DFT results

CuRu in Pmma was studied in hybrid DFT (HSE06), where its computed Eg equals 0.00 eV. Al4PAs2Sb in I-4 (lattice fixed to that of Ga4PAs2Sb) was studied in hybrid DFT (HSE06), where its computed Eg equals 1.67 eV. Pd5Ta in P2/m was studied in hybrid DFT (HSE06), where its computed Eg equals 0.00 eV. MgCd2STe2 in I-4m2 was studied in MGGAC, where its computed Eg equals 2.25 eV. Within hybrid DFT (HSE06), Pt4TiGa3Ge4 in P-43m is found to have a computed Eg of 0.00 eV. Within hybrid DFT (HSE06), ZnPbSeTe in P3m1 is found to have a computed Eg of 0.62 eV. Sc3Al2N5 in C2/m was studied in hybrid DFT (HSE06), where its computed Eg equals 1.69 eV. HfZr2Ru3 in P4/mmm (-4.5% uniaxial strain along [001]) was studied in DFT (r2SCAN), where its computed Eg equals 0.00 eV.